First-principles data

compound  symmetry  case  functional  remark  E_surf [J/m2]
MoNb3Ru(110) surface  Cmcm, orthorhombic  8.7 Å slab  r2SCAN+SOC  doubtful: it includes the strain energy of another functional's geometry  2.84